First-principles data

bare (111) face of copper, reaction HfCp(NMe2)3 → C11H22HfN3* + H* (by C-H scission; HfCp(NMe2)3 = (cyclopentadienyl)tris(dimethylamido)hafnium) at a full inhibitor layer of acetic acid (bound by AcOH → C2H3O2* + ½ H2; 6.7 per nm²), less one molecule per cell,, 1.48 nm² cell, gas at 10 Pa by transition-state theory on r2SCAN+rVV10 (remark: not checked against measurements; a product has no bond to the surface, and might desorb; an unconfirmed saddle; assumes that the H is carried off; with estimated vibrations) → log10(net TOF / s⁻¹) at 150 °C, without competing reactions -6.9, log10(net TOF / s⁻¹) at 250 °C, without competing reactions -6.1, log10(net TOF / s⁻¹) at 350 °C, without competing reactions -5.5
bare Ru(0001), reaction MoO2Cl2 → MoOCl2* + O* at a full inhibitor layer of trimethoxy(propyl)silane (bound by Si(nPr)(OMe)3 → SiC6H15O3* + ½ H2; 1.9 per nm²), 1.57 nm² cell, gas at 10 Pa by transition-state theory on rev-vdW-DF2//r2SCAN+rVV10 (remark: not checked against measurements; from a constrained structure, not a true saddle; the adsorbed precursor is ionized, so this holds only at about one per cell; the inhibitors move aside, over an unknown barrier; the product can fall back, so it assumes a further step that takes 1 s; the top may be a constrained point on the way into the layer; with estimated vibrations) → log10(net TOF / s⁻¹) at 250 °C, without competing reactions 4.1, log10(net TOF / s⁻¹) at 400 °C, without competing reactions 2.4, log10(net TOF / s⁻¹) at 550 °C, without competing reactions -0.5
bare (110) face of tungsten, reaction HfCl4 → HfCl3* + Cl* at a full inhibitor layer of methanesulfonic acid (bound by MeSO3H → CH3SO3* + ½ H2; 6.1 per nm²), less one molecule per cell,, 1.48 nm² cell, gas at 10 Pa by transition-state theory on optB88-vdW//r2SCAN+rVV10 (remark: not checked against measurements; from a constrained structure, not a true saddle; the inhibitors move aside, over an unknown barrier; the product can fall back, so it assumes a further step that takes 1 s; the top may be a constrained point on the way into the layer; with estimated vibrations) → log10(net TOF / s⁻¹) at 150 °C, without competing reactions 0.6, log10(net TOF / s⁻¹) at 250 °C, without competing reactions -1.7, log10(net TOF / s⁻¹) at 350 °C, without competing reactions -3.6
amorphous SiO2 with 4.1 OH per 100 Å² of surface, reaction HexSH → C6H13S* + H* (by S-H scission, opening one of the surface's Si-O bonds; HexSH = hexanethiol), 1.45 nm² cell, gas at 10 Pa by transition-state theory on rev-vdW-DF2//r2SCAN+rVV10 (remark: this method missed its lab check on sticking probabilities; a lower path may exist; one patch of a glass that a learned potential made; the product can fall back, so it assumes a further step that takes 1 s; the saddle covers only part of the step; the slab has a lower form; with estimated vibrations) → log10(net TOF / s⁻¹) at 150 °C, without competing reactions -13.9, log10(net TOF / s⁻¹) at 250 °C, without competing reactions -14.0, log10(net TOF / s⁻¹) at 350 °C, without competing reactions -14.1, log10(net TOF / s⁻¹) at 450 °C, without competing reactions -14.1
bare (100) face of TiN, reaction Ru(chd)(CO)3 → C9H7O3Ru* + H* (by C-H scission, on the surface's metal atoms; Ru(chd)(CO)3 = tricarbonyl(1,3-cyclohexadiene)ruthenium) at a full inhibitor layer of butanethiol (bound by BuSH → C4H9S* + ½ H2; 5.6 per nm²), less one molecule per cell,, 1.78 nm² cell, gas at 10 Pa by transition-state theory on optB88-vdW//r2SCAN+rVV10 (remark: not checked against measurements; from a constrained structure, not a true saddle; the final products' energy is unknown; the reference layer relaxed to a lower form; with estimated vibrations) → log10(net TOF / s⁻¹) at 150 °C, without competing reactions -31.3, log10(net TOF / s⁻¹) at 250 °C, without competing reactions -25.7, log10(net TOF / s⁻¹) at 350 °C, without competing reactions -21.8
amorphous WO3 with 4.1 OH per nm² (a model of tungsten's native oxide), reaction O-H* + Ru(acac)3 → O-Ru(acac)2* + Hacac (Ru(acac)3 = tris(acetylacetonato)ruthenium), 1.46 nm² cell, gas at 10 Pa by transition-state theory on optB88-vdW//r2SCAN+rVV10 (remark: r2SCAN+rVV10 missed its lab check on sticking probabilities; a higher saddle may lie on the way; an unconfirmed saddle; one patch of a glass that a learned potential made) → log10(net TOF / s⁻¹) at 150 °C, without competing reactions 2.3, log10(net TOF / s⁻¹) at 250 °C, without competing reactions 3.7, log10(net TOF / s⁻¹) at 350 °C, without competing reactions 3.1, log10(net TOF / s⁻¹) at 450 °C, without competing reactions 2.2
bare (111) face of iridium, reaction BuSH → C4H9S* + H* (by C-H scission; BuSH = butanethiol), 1.02 nm² cell, gas at 10 Pa by transition-state theory on r2SCAN+rVV10 (remark: this method missed its lab check on sticking probabilities; assumes that the H is carried off; with estimated vibrations) → log10(net TOF / s⁻¹) at 150 °C, without competing reactions 4.4, log10(net TOF / s⁻¹) at 250 °C, without competing reactions 4.4, log10(net TOF / s⁻¹) at 350 °C, without competing reactions 4.3, log10(net TOF / s⁻¹) at 450 °C, without competing reactions 4.3
bare (001) face of TiSi2 in the C54 structure (Strukturbericht notation), reaction MoCl5 → MoCl3* + Cl* + Cl* (in which further bonds part too), 1.57 nm² cell, gas at 10 Pa by transition-state theory on r2SCAN+rVV10 (remark: this method missed its lab check on sticking probabilities; other bonds change too; the slab has a lower form) → log10(net TOF / s⁻¹) at 150 °C, without competing reactions 4.2, log10(net TOF / s⁻¹) at 250 °C, without competing reactions 4.1, log10(net TOF / s⁻¹) at 350 °C, without competing reactions 4.0, log10(net TOF / s⁻¹) at 450 °C, without competing reactions 3.8
2×1 reconstruction of the Si0.5Ge0.5 (100) surface terminated with one chlorine per dimerized atom, reaction SiH2Cl2 → SiH2Cl* + Cl* (opening one of the surface's Si-Ge bonds), 1.22 nm² cell, gas at 10 Pa by transition-state theory on r2SCAN+rVV10 (remark: this method missed its lab check on sticking probabilities; a lower path may exist; one random arrangement of the alloy; the product can fall back, so it assumes a further step that takes 1 s; with estimated vibrations) → log10(net TOF / s⁻¹) at 150 °C, without competing reactions -28.4, log10(net TOF / s⁻¹) at 250 °C, without competing reactions -25.5, log10(net TOF / s⁻¹) at 350 °C, without competing reactions -23.5, log10(net TOF / s⁻¹) at 450 °C, without competing reactions -22.0
amorphous Al2O3 with 7.2 OH per 100 Å² of surface, reaction [C6H4N3]* + Mo(CO)6 → [C6H4N3]Mo(CO)5* + CO at a full inhibitor layer of benzotriazole (bound by benzotriazole + OH* → C6H4N3* + H2O; 3.6 per nm²), less one molecule per cell,, 1.11 nm² cell, gas at 10 Pa by transition-state theory on r2SCAN+rVV10 (remark: not checked against measurements; an unconfirmed saddle; one patch of a glass that a learned potential made; the slab has a lower form; with estimated vibrations) → log10(net TOF / s⁻¹) at 150 °C, without competing reactions -9.2, log10(net TOF / s⁻¹) at 250 °C, without competing reactions -7.5, log10(net TOF / s⁻¹) at 350 °C, without competing reactions -6.3
bare (110) face of molybdenum, reaction Mo(NtBu)2(NMe2)2 → Mo(NtBu)(NMe2)2* + NtBu* (Mo(NtBu)2(NMe2)2 = bis(tert-butylimido)bis(dimethylamido)molybdenum) at a full inhibitor layer of acetic acid (bound by AcOH → C2H3O* + O* + ½ H2; 3.9 per nm²), 1.54 nm² cell, gas at 10 Pa by transition-state theory on rev-vdW-DF2//r2SCAN+rVV10 (remark: not checked against measurements; an unconfirmed saddle; the inhibitors move aside, over an unknown barrier; the product can fall back, so it assumes a further step that takes 1 s; with estimated vibrations) → log10(net TOF / s⁻¹) at 150 °C, without competing reactions -16.5, log10(net TOF / s⁻¹) at 250 °C, without competing reactions -15.0, log10(net TOF / s⁻¹) at 350 °C, without competing reactions -15.5
monoclinic ZrO2(-111), hydroxylated (4.5 bridging OH per nm²), reaction RuCpEt(CO)2 → Ru(C5H5)(CO)2* + Et* (RuCpEt(CO)2 = dicarbonyl(cyclopentadienyl)(ethyl)ruthenium), 1.33 nm² cell, gas at 10 Pa by transition-state theory on HSE06-D3(BJ)//r2SCAN+rVV10 (remark: r2SCAN+rVV10 missed its lab check on sticking probabilities; a higher saddle may lie on the way; a lower path may exist; the product can fall back, so it assumes a further step that takes 1 s; the saddle covers only part of the step; with estimated vibrations) → log10(net TOF / s⁻¹) at 150 °C, without competing reactions -14.5, log10(net TOF / s⁻¹) at 250 °C, without competing reactions -14.4, log10(net TOF / s⁻¹) at 350 °C, without competing reactions -14.4, log10(net TOF / s⁻¹) at 450 °C, without competing reactions -14.4
bare (111) face of platinum, reaction Mo(cht)(CO)3 → Mo(cht)(CO)2* + CO* (Mo(cht)(CO)3 = tricarbonyl(cycloheptatriene)molybdenum), 1.07 nm² cell, gas at 10 Pa by transition-state theory on rev-vdW-DF2//r2SCAN+rVV10 (remark: this method missed its lab check on sticking probabilities; a lower, reacted state exists; crowded by its periodic images; its electronic state is in doubt; the adsorbed molecule has a nearly broken bond; the product can fall back, so it assumes a further step that takes 1 s) → log10(net TOF / s⁻¹) at 150 °C, without competing reactions 0.6, log10(net TOF / s⁻¹) at 250 °C, without competing reactions 0.8, log10(net TOF / s⁻¹) at 350 °C, without competing reactions 1.0, log10(net TOF / s⁻¹) at 450 °C, without competing reactions 1.1
Si(110) at 1 ML H coverage (one H on every top-layer Si), reaction Si-H* + PCl3 → Si-Cl* + PHCl2, 1.25 nm² cell, gas at 10 Pa by transition-state theory on r2SCAN+rVV10 (remark: this method missed its lab check on sticking probabilities) → log10(net TOF / s⁻¹) at 150 °C, without competing reactions -19.6, log10(net TOF / s⁻¹) at 250 °C, without competing reactions -15.8, log10(net TOF / s⁻¹) at 350 °C, without competing reactions -13.2, log10(net TOF / s⁻¹) at 450 °C, without competing reactions -11.3
hydroxylated monoclinic HfO2(-111), with 2.3 terminal OH and 2.3 bridging OH per nm², reaction O-H* + MoO2Cl2 → O-MoO2Cl* + HCl, 1.31 nm² cell, gas at 10 Pa by transition-state theory on HSE06-D3(BJ)//r2SCAN+rVV10 (remark: r2SCAN+rVV10 missed its lab check on sticking probabilities; a lower path may exist; with estimated vibrations) → log10(net TOF / s⁻¹) at 150 °C, without competing reactions 4.3, log10(net TOF / s⁻¹) at 250 °C, without competing reactions 4.2, log10(net TOF / s⁻¹) at 350 °C, without competing reactions 4.2, log10(net TOF / s⁻¹) at 450 °C, without competing reactions 4.1
amorphous Si3N4 with 4.3 NH2 and 4.3 NH per nm², reaction Ru(tmm)(CO)3 → Ru(tmm)(CO)2* + CO (Ru(tmm)(CO)3 = tricarbonyl(trimethylenemethane)ruthenium) at a full inhibitor layer of pivalic acid (bound by tBuCOOH + NH2* → C5H9O2* + NH3; 3.4 per nm²), less one molecule per cell,, 1.16 nm² cell, gas at 10 Pa by transition-state theory on rev-vdW-DF2//r2SCAN+rVV10 (remark: not checked against measurements; an unconfirmed saddle; its edge-sharing tetrahedra may be unusually reactive; one patch of a glass that a learned potential made; the slab has a lower form; with estimated vibrations) → log10(net TOF / s⁻¹) at 150 °C, without competing reactions -28.0, log10(net TOF / s⁻¹) at 250 °C, without competing reactions -22.7, log10(net TOF / s⁻¹) at 350 °C, without competing reactions -19.1